DFT results

AlSc (Pm-3m, no. 221), Si solute, chemical-potential range limited by precipitation of the pure elements or by vacancies forming spontaneously, without other compounds as competing phases by PBEsol on r2SCAN geometries (remark: the same calculation in r2SCAN missed its lab check; may not be converged with the cell's size; this route is in doubt) → equilibrium activation energy Q for diffusion via Sc vacancies in the Sc-rich limit, measured from its lowest-energy site 4.47 eV, activation energy for Sc-vacancy-mediated diffusion at equilibrium under Al-rich conditions, referenced to the most stable site 1.67 eV